{"compound": "Sc6Au5Ga", "space_group": "Cmmm", "system": "(010) surface, 14.3 Å film", "method": "r2SCAN", "surface energy [J/m^2]": 1.2}
{"compound": "MgCdS₂(010) slab", "space_group": "Pmmn", "system": "15.9 Å thick film", "method": "LDA", "ionisation energy [eV]": 5.5}
{"compound": "YSnF₇", "space_group": "P2₁", "method": "HSE06", "calculated largest gap near E_F [eV]": 7.496, "calculated gap between the highest occupied and lowest unoccupied levels [eV]": 7.496}
{"compound": "LaYAl2", "space_group": "P4/mmm", "system": "Ge substituting for Al, 1 in 16", "method": "HISS", "DOS near E_F (about ±0.4 eV) [states/eV per atom]": 0.349}
{"compound": "SrCaNCl(112̄0) slab", "space_group": "R3m", "system": "3.7 Å thick film", "method": "HSE06", "ionisation energy [eV]": 3.1}
{"compound": "TiIrGe", "space_group": "P6̄2c", "system": "Pb(Ge) defect, site fraction 1/12", "method": "optB88-vdW", "remark": "doubtful: it includes the strain energy of another functional's geometry", "ΔE_sub [eV]": 2.0}
{"compound": "V3Pt4Ni", "space_group": "Pmmm", "system": "neutral Pt vacancy (next to 4 Pt and 8 V), 32-atom cell", "method": "r2SCAN", "average outward displacement of the defect's nearest neighbors [Å]": -0.071, "largest displacement magnitude among host-lattice atoms [Å]": 0.100}
{"compound": "chalcopyrite CuBSe₂", "system": "Te(Cu) defect, site fraction 1/10", "method": "r²SCAN+rVV10", "remark": "doubtful: it includes the strain energy of another functional's geometry", "ΔE_sub [eV]": 3.8}
{"compound": "GaAl₄P₂Sb₃(010) slab", "space_group": "Cm", "system": "8.3 Å thick film", "method": "rev-vdW-DF2", "calculated bandgap energy [eV]": 0.9}
{"compound": "AuGaSe₂", "space_group": "P4₂/m", "system": "As(Se) defect, site fraction 1/16", "method": "SevenNet-0 (machine-learned potential)", "ΔE_sub [eV]": 0.6}
{"compound": "InGa3AsSb3", "space_group": "Cm", "system": "neutral Ga vacancy (next to 3 As, 1 Ga, 1 In and 1 Sb), 32-atom cell, from the pure elements", "method": "PBEsol", "E_f [eV]": 0.5}
{"compound": "La₅As₄Sb", "space_group": "Immm", "method": "optB88-vdW", "DOS near E_F (about ±0.4 eV) [states/eV per atom]": 0.173}
{"compound": "Rb₃Li₂I₅(010) slab", "space_group": "Immm", "system": "6.1 Å thick film", "method": "HSE06", "average nearest-neighbor distance ⟨d_NN⟩ [Å]": 3.178, "geometric slab thickness excluding atomic radii [Å]": 3.459, "min. internuclear distance [Å]": 2.774}
{"compound": "Mn3Pd7", "space_group": "C2/m", "method": "LDA", "remark": "not the ground state", "net magnetization [Bohr magnetons per atom]": 1.3}
{"compound": "PdTl₂Br₂Cl₄(101) slab", "space_group": "I4/mmm", "system": "11.3 Å thick film", "method": "HSE06", "calculated bandgap energy [eV]": 2.0}
{"compound": "WP2", "space_group": "C2/m", "system": "neutral C interstitial, 36-atom cell, W-rich", "method": "r²SCAN+SOC", "remark": "doubtful: it includes the strain energy of another functional's geometry", "E_f [eV]": 3.5}
{"compound": "Ga₂Al₃PSb₂As₂", "space_group": "C2", "method": "HSE06", "calculated bandgap energy [eV]": 1.6}
{"compound": "Pb3SSeTe", "space_group": "C2/m", "method": "r²SCAN+rVV10", "remark": "doubtful", "average electron effective mass [m_e]": 0.16}
{"compound": "AcOH(110) slab", "space_group": "F4̄3m", "system": "6.2 Å thick film", "method": "TM", "surface energy [J/m^2]": 0.9}
{"compound": "Ruddlesden-Popper Rb₃Cd₂Cl₇(100) slab", "system": "7.8 Å thick film", "method": "r²SCAN+D4", "electron affinity [eV]": 3.1}
{"compound": "AuCu3In", "space_group": "Imma", "method": "r²SCAN+SOC", "DOS near E_F (about ±0.2 eV) [states/eV per atom]": 0.281}
{"compound": "Sc₄RuCo(100) slab", "space_group": "I422", "system": "6.3 Å thick film", "method": "PBEsol", "surface energy [J/m^2]": 1.3}
{"compound": "CuC4N2H4Cl2", "space_group": "C2/m", "method": "rVV10", "net magnetization [Bohr magnetons per atom]": 0.1}
{"compound": "V₂Ni₉Ga", "space_group": "P4/mmm", "method": "r2SCAN", "DOS near E_F (about ±0.4 eV) [states/eV per atom]": 0.822, "spin polarization near E_F [%]": 33.42}
{"compound": "cotunnite (lead chloride)", "space_group": "Pnma", "system": "(110)-oriented surface, 3.6 Å thick film", "method": "LDA", "remark": "doubtful: it includes the strain energy of another functional's geometry", "surface energy [J/m^2]": 0.3}
{"compound": "Rh₄Ni₃Ge(100) slab", "space_group": "I4/mmm", "system": "5.7 Å thick film", "method": "HSE06", "DOS near E_F (about ±0.2 eV) [states/eV per atom]": 0.343, "spin polarization near E_F [%]": -41.62, "largest local spin magnetic moment μ_spin [Bohr magnetons]": 1.440}
{"compound": "Mg3Ir3ZnGa2", "space_group": "P-62m", "system": "Ag substituting for Ir, 1 in 9", "method": "rMS-RPBEl", "DOS near E_F (about ±0.4 eV) [states/eV per atom]": 0.302}
{"compound": "MgV6P4", "space_group": "P-6m2", "system": "C substituting for P (6-fold site), 1 in 12", "method": "r2SCAN", "DOS near E_F (about ±0.4 eV) [states/eV per atom]": 0.749}
{"compound": "Mn₂CoAl", "space_group": "F4̄3m", "system": "Au(Co) defect, site fraction 1/8", "method": "TM", "remark": "doubtful: the moment doesn't fit the electron count, so bands are partly filled on this k-mesh", "total spin magnetic moment of the cell [Bohr magnetons]": 63.25, "largest local spin magnetic moment μ_spin [Bohr magnetons]": 3.529}
{"compound": "TiVInC", "space_group": "P63mc", "method": "PBEsol+DMFT", "largest long-lived d-shell local moment in the paramagnetic state [Bohr magnetons]": 0.260, "largest equal-time local magnetic moment of any d shell [Bohr magnetons]": 1.834}
{"compound": "MgHfZrZn(110) slab", "space_group": "P4mm", "system": "10.9 Å thick film", "method": "EV93", "work function Φ [eV]": 3.4}
{"compound": "Ag₃I₂ClBr₆", "space_group": "C2/m", "method": "LDA", "remark": "doubtful: it includes the strain energy of another functional's geometry", "mixing enthalpy with respect to C2/m AgIBr₂ and C2/m AgClBr₂ [meV/atom]": 5.048}